r²SCAN+rVV10 run on Ca(SH)Br (P63mc), no spin finished: density = 2.61 g/cm³, cohesive energy = 3.79 eV/atom
r2SCAN run on Ga8O5(BO4)(BO3)3 (Cm, monoclinic) finished: density = 4.35 g/cm³, energy above competing phases = 31 meV/atom, cohesive energy = 5.51 eV/atom
r2SCAN run on Sc3Pt2In3 (Cmcm, orthorhombic) finished: density = 8.64 g/cm³, energy above competing phases = 158 meV/atom, cohesive energy = 4.63 eV/atom, states at Fermi level = 0.54 per eV per atom
r2SCAN run on BaCu2Sb2 (I4/mmm, tetragonal) finished: density = 7.10 g/cm³, energy above competing phases = 9 meV/atom, cohesive energy = 3.52 eV/atom, states at Fermi level = 0.23 per eV per atom
optB86b-vdW run on MoSe11F72 (P-3) finished: density = 3.29 g/cm³, energy above competing phases = 1 meV/atom
r2SCAN run on NiAs-type PtSb (P63/mmc, hexagonal) finished: density = 12.57 g/cm³, energy above competing phases = 10 meV/atom, cohesive energy = 4.52 eV/atom, states at Fermi level = 0.45 per eV per atom
r2SCAN run on LiInSi2O6 (C2/c, monoclinic) finished: density = 4.03 g/cm³, energy above competing phases = 0 meV/atom, cohesive energy = 5.67 eV/atom
r²SCAN+rVV10 run on HfS2 (hafnium disulfide) (R-3m, rhombohedral) finished: density = 5.47 g/cm³, energy above competing phases = 26 meV/atom, cohesive energy = 6.06 eV/atom; vs expt.: HfS2 (hexagonal, P-3m1): density 6.03 g/cm³ (theoretical density)